DFT results

cyclo[C(CH3)(SiH2)CHCHCHCH]* → MeCp* + SiH2* on Si-terminated PtSi(011) (b < a < c) / rev-vdW-DF2 / length of the breaking C-Si bond in the transition state: 2.21 Å / magnitude of the imaginary frequency at the transition state in the rigid-slab approximation: 65 cm⁻¹ / net Bader charge of the adsorbate at the transition state: 0.08 e / zero-point energy contribution to the forward activation barrier: -0.04 eV
SiF2CH3* dissociation to CH3* + SiF2* on Mo5Si3(110)-Si / rev-vdW-DF2 / length of the breaking C-Si bond in the transition state: 2.11 Å / magnitude of the imaginary frequency at the transition state in the rigid-slab approximation: 230 cm⁻¹ / net Bader charge of the adsorbate at the transition state: -0.35 e / zero-point energy contribution to the forward activation barrier: -0.03 eV
surface reaction cyclo[C(CH2CH3)(SiH2)CHCHCHCH](ads) → EtCp(ads) + SiH2(ads) on Ni-terminated δ-Ni2Si(100) (b < a < c setting) / rev-vdW-DF2 / length of the breaking C-Si bond in the transition state: 3.16 Å / magnitude of the imaginary frequency at the transition state in the rigid-slab approximation: 43 cm⁻¹ / net Bader charge of the adsorbate at the transition state: -0.34 e / zero-point energy contribution to the forward activation barrier: -0.13 eV
reaction vtms* → Si(CH3)3* + CH2CH* on Cu(111), vtms: vinyltrimethylsilane, SiC5H12 / rev-vdW-DF2 / length of the breaking C-Si bond in the transition state: 2.49 Å / magnitude of the imaginary frequency at the transition state in the rigid-slab approximation: 93 cm⁻¹ / net Bader charge of the adsorbate at the transition state: -0.19 e / zero-point energy contribution to the forward activation barrier: -0.02 eV